First-principles data

Calculations on AgMnF3 [Imma] with r2SCAN+U yield a largest atomic magnetic moment of 4.25 Bohr magnetons, a μ_0M_s of 0.00 T and an energy change from FM to the most stable non-FM ordering of -24 meV per magnetic atom.

With r2SCAN, we obtain for LiMn2RuO6 [R3] a largest atomic magnetic moment of 3.39 Bohr magnetons, a μ_0M_s of 0.12 T and an energy change from FM to the most stable non-FM ordering of -134 meV per magnetic atom.

Calculations on Ta₂VO₃ [P4/mmm, tetragonal] with PBE yield a largest atomic magnetic moment of 0.61 Bohr magnetons, a μ_0M_s of 0.11 T, a Fermi-level spin polarization magnitude of 49 % and an energy change from FM to the most stable non-FM ordering of 1 meV per magnetic atom.

With r2SCAN+U, we obtain for Li2Ca3V2F12 [C2/m] a largest atomic magnetic moment of 2.24 Bohr magnetons, a μ_0M_s of 0.00 T and an energy change from FM to the most stable non-FM ordering of -75 meV per magnetic atom.